DFT results

compound, space group, system, functional, remark, result, experimental value
Ta3Mo3N4, "P4mm, No. 99", -, SevenNet-l3i5 (machine-learned potential), -, volume 11.8 Å3/atom, -
ordered Cs0.5Rb0.5InCl3, "F-43m, No. 216", -, PET-OMat-S (machine-learned potential), without LO-TO splitting, maximum zone-center phonon frequency (no LO-TO splitting) 247 cm^-1, -
TaWMoN3, "P3m1, No. 156", -, PET-OMAD-S (machine-learned potential), -, VRH shear modulus G 147.3 GPa; Young's modulus (Voigt–Reuss–Hill average) 385.6 GPa; elastic stiffness coefficient c11 533.6 GPa; elastic stiffness coefficient c12 201.6 GPa; elastic stiffness coefficient c13 238.2 GPa; elastic stiffness coefficient c33 617.2 GPa, -
TaZr4Ti3Si8, Pm, -, MACE-MPA-0 (machine-learned potential), -, volume 16.3 Å3/atom, -
orthorhombic Ag3Sn, -, (001) plane strained biaxially by +1.2%, MACE-MPA-0 (machine-learned potential), -, strain energy per atom 1.267 meV per atom; direction-averaged in-plane stress σ_ip (positive for tension) 0.862 GPa, -
Sc3InGaN5, I4mm, -1% uniaxial strain along [001], DFT (PBEsol), -, lattice parameter along the a axis 3.171 angstrom; c-axis lattice parameter 22.12 angstrom; ρ_calc 5.816 g/cm³; average nearest-neighbour interatomic distance 2.151 angstrom; minimum first-shell distance around Sc 2.106 angstrom; distance from Sc to its farthest first-shell neighbor 2.309 angstrom, -
GaSb-I, -, -, DFT (PBE), -, calculated E_gap 0.00 eV, band gap 0.7 eV (sphalerite)
Fe2PtPd3Ni2, "Amm2, No. 38", under uniaxial strain of +1.2% in the [010] direction, DFT (PBEsol), -, lattice parameter along the a axis 3.643 angstrom; unit cell dimension b 7.622 angstrom; c-axis lattice parameter 7.519 angstrom; ρ_calc 11.83 g/cm³; average nearest-neighbour interatomic distance 2.575 angstrom; minimum first-shell distance around Pd 2.580 angstrom, -
ordered Cd0.75Zn0.25S, "P-43m, No. 215", (001) plane strained biaxially by +0.5%, HSE06@PBE, -, calculated E_gap 2.29 eV, -
ScInBi2O6, "R3, No. 146", -, MACE-MPA-0 (machine-learned potential), -, "elastic stiffness coefficient c44 35.09 GPa; Hill-averaged Poisson ratio 0.307; speed of sound (longitudinal, polycrystalline) 4.173 km s⁻¹; transverse elastic wave velocity in the polycrystal 2.202 km s⁻¹; θ_D from the mean sound velocity 299.8 K", -
Sc5InN6, "C2/m, No. 12", -, r2SCAN meta-GGA, -, calculated E_gap 0.80 eV, -
NbSe2, -, "atomically thin sheet, isotropic in-plane strain of -2.4%", DFT (PBE), without LO-TO splitting, maximum zone-center phonon frequency (no LO-TO splitting) 301 cm^-1, -
Si3C5, "P-43m, No. 215", -, DFT (PBE), without LO-TO splitting, maximum zone-center phonon frequency (no LO-TO splitting) 892 cm^-1, -
Li2HgSn, "F-43m, No. 216", -, DFT (PBEsol), doubtful, electronic DOS in a window of about ±0.2 eV centered on the Fermi energy 0.115 states/eV per atom, -
orthorhombic BaH2, -, under uniaxial strain of -2.4% in the [100] direction, optB88-vdW, -, strain energy per atom 1.337 meV per atom; uniaxial normal stress (compression negative) -0.946 GPa, -
B2 TiCu, Pm-3m, started as P4/mmm, DFT (PBEsol), doubtful, degree of spin polarisation around E_F -4.42 %, -
SnS2, "I-42d, No. 122", -, r²SCAN+rVV10, -, energy difference ΔE with respect to the P63mc phase 112.4 meV per atom, -
ordered Ta0.5Nb0.5As0.5P0.5, "P3m1, No. 156", -, RPBE, -, electronic DOS in a window of about ±0.2 eV centered on the Fermi energy 0.192 states/eV per atom, -
Ba2FeMoSe6, "I4/m, No. 87", -, DFT-LDA, doubtful: it includes the strain energy of another functional's geometry, ΔH_f -0.90 eV atom⁻¹, -
2H-AlP, -, -, WC, -, transverse elastic wave velocity in the polycrystal 4.336 km s⁻¹; θ_D from the mean sound velocity 525.8 K, AlP (F-43m): Debye temperature 687 K (300 K)
ordered In0.2Ga0.4Al0.4P, "Cm, No. 8", -, GFN1-xTB (tight binding), -, "VRH shear modulus G 36.32 GPa; Young's modulus (Voigt–Reuss–Hill average) 93.07 GPa; Hill-averaged Poisson ratio 0.281; empirically estimated Vickers hardness 5.484 GPa; speed of sound (longitudinal, polycrystalline) 5.917 km s⁻¹; transverse elastic wave velocity in the polycrystal 3.264 km s⁻¹", -
Pb3C2Ge, "P3m1, No. 156", (0001) plane strained biaxially by +1.5%, LAK, -, electronic DOS in a window of about ±0.2 eV centered on the Fermi energy 0.228 states/eV per atom, -
HfWO5, "I4mm, No. 107", -, PW91, -, volume 19.5 Å3/atom, -
SnReS2Se2, "P-6m2, No. 187", -, PBE+D3(BJ), -, electronic DOS in a window of about ±0.2 eV centered on the Fermi energy 0.477 states/eV per atom, -
MgCu2ZrO4, P-6m2, -, AM05, doubtful, electronic DOS in a window of about ±0.2 eV centered on the Fermi energy 0.465 states/eV per atom, -
ordered Si0.5Ge0.25Sn0.25, "P3m1, No. 156", "+2.25% strain along [11-20], no Poisson relaxation", r2SCAN meta-GGA, -, strain energy per atom 5.067 meV per atom; uniaxial normal stress (compression negative) 2.969 GPa, -
ZrTi2NbSi8, "Pmm2, No. 25", -, DFT-LDA, -, ΔH_f -0.67 eV atom⁻¹, -
Pd, Fm-3m, -, r2SCAN meta-GGA, -, electronic DOS in a window of about ±0.2 eV centered on the Fermi energy 2.076 states/eV per atom; average band velocity magnitude at E_F 2.879 10⁵ m/s, -
ilmenite MgSnO3, -, -, DFT (PBEsol), -, calculated E_gap 2.71 eV, "MgSnO3 (phase not stated): optical gap 3.38 eV (film, direct allowed, spray-deposited from 1:1 Mg:Sn solution, annealed at 500 C, Tauc plot)"
defect chalcopyrite CdIn2Te4, "I-4, No. 82", under uniaxial strain of -0.8% in the [001] direction, DFT-LDA, -, directionally averaged hole effective mass (harmonic mean) 0.151 m₀, -
Rb2SnF6, P-3m1, -, DFT (PBE), -, static relative permittivity 8.3, -
Ta3W4, "R3, No. 146", -, r2SCAN meta-GGA, -, electronic DOS in a window of about ±0.2 eV centered on the Fermi energy 0.654 states/eV per atom, -